First-principles data

formula & symmetry & system & method & remark & effective mass of electrons [m0] \\
\hline
monoclinic CdHg$_4$Mg$_3$Se$_8$ & C2, #5 & - & r²SCAN & - & 0.26 \\
monoclinic AlKS$_2$ & C2/c, #15 & - & SCAN & - & 0.35 \\
monoclinic Bi$_2$GeSe$_5$Sn & Cm, #8 & - & SCAN+rVV10 & doubtful: the gap is so narrow that the bands may be inverted & 0.14 \\
monoclinic InS$_3$Sb & C2/m, #12 & 2D sheet, 1 layer thick & rVV10 & - & 0.54 \\
tetragonal Ag$_2$Cl$_4$CuLi & I-42m, #121 & - & rSCAN & - & 0.37 \\
triclinic P$_4$S$_5$Se & P1, #1 & - & r²SCAN+D3(BJ) & - & 1.16 \\
monoclinic HfS$_9$SeSn$_4$ & Cm, #8 & - & rVV10 & - & 0.68 \\
monoclinic Br$_6$MnV$_2$ & C2/m, #12 & 2D sheet, 1 layer thick & rVV10 & not the ground state & 1.51 \\
ilmenite-type Cl$_3$MnNa & - & - & LDA & - & 4.07 \\
monoclinic S$_4$Se$_4$TiZr$_3$ & Cm, #8 & - & r²SCAN+D3(BJ) & doubtful & 0.81 \\
SrCa2N2 & P-3m1 & - & r²SCAN & - & 0.28 \\
orthorhombic BrI & Cmcm, #63 & - & TASK & - & 0.78 \\
K2HgGeSe4 & I-42m & - & LDA & - & 0.44 \\
monoclinic I$_4$LiY & P2/m, #10 & - & mTASK & doubtful & 0.92 \\
tetragonal BiOS & I4/mmm, #139 & - & HSE06 & - & 0.34 \\
Li2PdZnO4 & P2/m & - & HSEsol & doubtful & 1.21 \\
CaOBr & C2/m & sheet, 3 layers & rVV10 & doubtful & 0.90 \\
monoclinic HfSe$_4$Te & P2/m, #10 & 2D sheet, 1 layer thick & HSE06+D3(BJ) & doubtful & 0.17 \\
Pb3SrO4 & Cmmm & - & TASK & doubtful & 0.21 \\
YSI & Pmmn & sheet, 2 layers & HSE06+D3 & doubtful & 0.54 \\
orthorhombic BaO$_8$Sn$_2$Sr$_3$ & Amm2, #38 & - & r²SCAN & - & 0.37 \\
orthorhombic Ag$_2$S$_2$SeSn & Cmc2$_1$, #36 & - & r²SCAN+D3(BJ) & - & 0.09 \\
rhombohedral LaPSZn & R-3m, #166 & - & HSE06 & - & 0.22 \\
trigonal Cs$_2$I$_3$K & P-3m1, #164 & - & HSE12s & - & 0.35 \\